Calculated properties

NaZnSb (P4/nmm), neutral Zn-on-Na antisite, under -1.5% of biaxial strain in the (001) plane, 24-atom cell
functional: GGA-PBEsol
DOS near E$_F$ (about ±0.4 eV): 0.192 states/eV per atom

Ti$_3$SiN$_2$ (P6$_3$/mmc, no. 194), tin atom occupying a silicon lattice site, 1/8 substitution
functional: HSE
DOS near E$_F$ (about ±0.4 eV): 0.290 states/eV per atom